crystal & system & theory & remark & harmonic wavenumber [cm-1] \\
\hline
α-cristobalite SiO$_2$(101) slab bearing 4.9 single silanols (≡Si-OH) per square nanometer of surface & band of the Ga-O stretch of O bonded to Ga and Hf (the higher in wavenumber of 2 such; one mode per cell) at the reacting site after the step Hf-O-H* + GaMe3 → Hf-O-GaMe2* + CH4 (earlier: HfCl4 binds at O-H and loses Cl as HCl, then H2O replaces the grafted group's Cl with OH, releasing HCl (three times)), slab model with a cell area of 1.6 nm² & rev-vdW-DF2 & such values missed their lab check in r2SCAN+rVV10; the product may have lower forms & 548 \\